Simulation summary

Crystal  Symmetry  System  Method  Result
intermetallic TiFeAl₂  No. 139  (112) face  r²SCAN  work function 4.45 eV
LaFeSiH  P4/nmm  -  r²SCAN  energy of formation -0.60 eV per atom
scandium titanium tin oxide (Sc₂TiSnO₆)  No. 2  -  r2SCAN+rVV10  net moment 0.00 μB per atom
technetium zinc silicide (Tc₂ZnSi₃)  No. 5  -  r²SCAN  shear modulus 134 GPa; Young's modulus 334 GPa